DFT results

Formula; Space group; System; Theory; On-site force constant of Ge (in any direction) [eV/Å²]
zinc blende AlP; No. 216; Ge-on-P substitution (Ge_P), charge state -1; PBEsol; 12.0